First-principles data

Ga₆AlAs₇ [No. 119] by HISS => calculated electronic band gap 1.89 eV
ordered Rb₂PtSTe₀.₅Se₀.₅ [No. 8] by DFT (PBEsol) => calculated lowest direct bandgap 1.413 eV
Zr₃HfCN₃ [No. 38], using the Zr₃NbCN₃ cell parameters by HSE12s+SOC (remark: doubtful: the k-mesh, or the interpolation on it, may be too coarse) => density of states within about 0.2 eV of the Fermi energy 0.243 states/eV per atom
Bi₈PdRh₃ [No. 12] by PET-MAD-S 1.6 (machine-learned potential) => compression modulus 38 GPa